Simulation summary

CaAl2Ge2 (P-3m1), (10-11) surface, 13.0 Å film by PBE → work function 4.17 eV